Calculations on a Mg dopant on a Cu site in tetragonal bismuth copper selenium oxide (P4/nmm) (under the most favorable growth conditions for the defect) with r2SCAN with HSE06 band edges yield a formation energy with Fermi level in mid gap of 1.98 eV.
Calculations on a configurationally random alloy of CuAl0.9Sc0.1O2 (R-3m) with HSE yield a gaps to the conduction edge at other points (zone-boundary point k = (0.5, 0, 0.5)) of 3.67 eV and a gaps to the conduction edge at other points (near k = (0.46, 0, 1.02)) of 3.79 eV.
With r²SCAN, we obtain for the rhombohedral Ni3(O2)4(10-11) surface (R-3) (outermost layer 2 O, subsurface Ni) a work function of 5.65 eV.
Calculations on the (010) facet of monoclinic Ba3SrRu2O9 (barium strontium ruthenium oxide) (C2/c) (outermost layer half a plane of Ba2Sr2, subsurface O, from the bulk band edges) with HSE yield an electron affinity of 1.11 eV.
With r²SCAN, we obtain for the cubic intermetallic FeBe5(110) surface (F-43m) (outermost layer FeBe3, subsurface 2 Be) a work function of 4.44 eV.
With r²SCAN, we obtain for the hexagonal ferric iodate(10-10) surface (P6_3) (outermost layer O, subsurface O, I and O) a surface energy of 0.44 J/m².
With r²SCAN, we obtain for the (10-2) surface of La3SbO3 (C2/m) (ending in 2 O over LaO) a surface energy of 0.76 J/m².
With r²SCAN, we obtain for the (100) facet of cubic Nb6InSb (niobium indium antimonide) (Pm-3) (outermost layer Nb2Sb, subsurface Nb and, on the other side, outermost layer Nb, subsurface Nb2In) a mean surface energy of 2.07 J/m² and a mean tensile surface stress averaged over directions of 2.5 N/m.
With DD-RSH-CAM, we obtain for F on S's site in HP2-SiS2 (P21/c) (site 4e at 0.41 0.14 0.58) a transition level above valence band (+1/0) of 2.33 eV, a transition level below conduction band (+1/0) of 2.36 eV, a transition level above valence band (0/-1) of 3.39 eV and a transition level below conduction band (0/-1) of 1.30 eV.
With r2SCAN with HSE06 band edges, we obtain for an interstitial Li atom in orthorhombic discandium trisulfide (Fddd) (under the most favorable growth conditions for the defect) a formation energy with Fermi level in mid gap of -0.96 eV.
With r²SCAN, we obtain for the (20-21) surface of MnPdSi (P-62m) (ending in half a plane of Pd over MnSi, pattern: 1 of 2 that end so) a tensile surface stress averaged over directions of 1.7 N/m.
With r²SCAN, we obtain for the orthorhombic cesium azidotetrazolate(110) surface (P2_12_12_1) (outermost layer N, subsurface N (out of CsN), 2 N (out of CN4), 2 N (out of 3 N), C, CsN, N (out of 3 N), CN2 (out of CN4), Cs (out of CsN), N and N) an outer atoms move out from slab middle (N) of -0.14 Å.
With r2SCAN with HSE06 band edges, we obtain for a Si dopant on an Al site in chalcopyrite GaAlAs2 a unpaired electrons (charge +1) of 0.00, a unpaired electrons (charge 0) of 1 and a unpaired electrons (charge -1) of 0.00.
With r²SCAN, we obtain for a configurationally random alloy of Mo2.5V2.5Si3 (I4/mcm) a volume of 13.5 Å³ per atom.
With r2SCAN with HSE06 band edges, we obtain for a B dopant on an O site in bixbyite dysprosium sesquioxide (under the most favorable growth conditions for the defect) (remark: further charges may be stable) a formation energy with Fermi level at valence band top (charge -3) of 18.70 eV.
Calculations on monoclinic SnIr2S5 (tin iridium sulfide) (P2/m) with r2SCAN+rVV10 yield an energy above hull of 0.0 meV/atom, a cohesive energy of 4.81 eV/atom, a density of 7.11 g/cm³ and a formation energy with spin-orbit coupling of -0.550 eV/atom.
Calculations on the (130) surface of BaLaAgS3 (Cmcm) (ending in Ag over BaS, from the bulk band edges) with r2SCAN+rVV10 yield an electron affinity of 2.45 eV.
Calculations on the (110) surface of Nb7Mo (P4/mmm) (ending in Nb7Mo over Nb7Mo) with r²SCAN yield a surface energy of 2.32 J/m².
With r2SCAN with HSE06 band edges, we obtain for a vacant Hg site in orthorhombic Mg2HgS3 (magnesium mercury sulfide) (Fdd2) (remark: further charges may be stable) a transition level above valence band (+4/+2) of 0.23 eV, a transition level below conduction band (+4/+2) of 2.52 eV, a transition level above valence band (-1/-2) of 1.61 eV and a transition level below conduction band (-1/-2) of 1.14 eV.
With r2SCAN+rVV10 with HSE06 band edges, we obtain for a N dopant on a Se site in orthorhombic Mg2CdSeS2 (Cmc2_1) a transition level above valence band (0/-1) of 0.99 eV and a transition level below conduction band (0/-1) of 2.45 eV.
Calculations on the (121) facet of orthorhombic Sc3Cu4Si4 (scandium copper silicide) (Immm) (outermost layer Cu, subsurface Si) with r²SCAN yield a work function of 4.32 eV.
Calculations on the (10-11) surface of shandite-type Ni3Sn2S2 (R-3m) (ending in half a plane of NiSn over S) with r²SCAN yield an outer atoms move out from slab middle (Sn) of -0.34 Å and an outer atoms move out from slab middle (Ni) of -0.54 Å.
With HSE, we obtain for a C dopant on an O site in monoclinic Bi2(SeO3)2(SeO4) (C2/c) (Wyckoff site 8f, x = 0.02, y = 0.23, z = 0.93) a transition level above valence band (+2/0) of 2.65 eV and a transition level below conduction band (+2/0) of 2.34 eV.
Calculations on an Y dopant on a Zr site neighboring a W dopant on a Hf site in monoclinic hafnium zirconate (Pc) (alloy in an ordered configuration) with r²SCAN (remark: some electrons of W_Hf–Y_Zr(-4) may be the host's own; some electrons of W_Hf–Y_Zr(-5) may be the host's own) yield a transition level above valence band (-4/-5) of 4.59 eV.